DFT results

Within PET-OMAD-S (machine-learned potential), AgPtRh (space group #129) is found to have a B_0 of 200 GPa. Ir2LaSbSn (space group #129) was studied in MACE-MPA-0 (machine-learned potential), where its B_0 equals 120 GPa. Within PBEsol, BaPt3As (space group Cmcm) is found to have a B_0 of 135 GPa. Within PBEsol, Pt3ZnPbSb (space group Amm2) is found to have a B_0 of 126 GPa. Na2LaSbTe4 (space group P2/m) was studied in r2SCAN, where its B_0 equals 30 GPa. Mo5B2P (space group I4/mcm) was studied in r2SCAN, where its B_0 equals 290 GPa. Within PET-OMat-S (machine-learned potential), FeNi3PdZr (space group #160) is found to have a B_0 of 155 GPa. Within SevenNet-0 (machine-learned potential), AsS5Sc6 (space group #12) is found to have a B_0 of 81 GPa.